Computed values

HSE06 on r2SCAN geometries predicts that Si-site As impurity at the basal 90° Shockley partial dislocation with C core in SiC (silicon carbide) in P6_3mc, hexagonal (4H polytype, Burgers vector 1/3⟨1-100⟩, line along ⟨11-20⟩, glide plane (0001), core structure: glide set, with the single-period reconstruction, one defect per 12.3 Å of line) (remark: not checked against measurements) has a most stable charge state (at the core, Fermi level at mid-gap) of 1 e, a most stable charge state (in the bulk, Fermi level at mid-gap) of 1 e and a transition level above the bulk valence band (+1/-1, at the core) of 2.35 eV.

HSE06 on r2SCAN geometries predicts that O interstitial at the Ga-core 90° Shockley partial dislocation in GaSb (gallium antimonide) in F-43m, cubic (Burgers vector 1/6⟨112⟩, line along ⟨110⟩, glide plane (111), core structure: glide set, with the double-period reconstruction, one defect per 17.3 Å of line) (remark: not checked against measurements; an electronic state is unsure) has a most stable charge state (at the core, Fermi level at mid-gap) of 0.00 e, a most stable charge state (in the bulk, Fermi level at mid-gap) of 0.00 e and a transition level above the bulk valence band (+2/0, at the core) of 0.22 eV.

HSE06 on r2SCAN geometries gives interstitial Co at the 90° Shockley partial in Ge in Fd-3m (Burgers vector 1/6⟨112⟩, line along ⟨110⟩, glide plane (111), core structure: glide set, with the double-period reconstruction, one defect per 16.1 Å of line) (remark: not checked against measurements; an electronic state is unsure) a most stable charge state (at the core, Fermi level at mid-gap) of -1 e, a most stable charge state (in the bulk, Fermi level at mid-gap) of 1 e and a transition level above the bulk valence band (+1/-1, at the core) of 0.31 eV.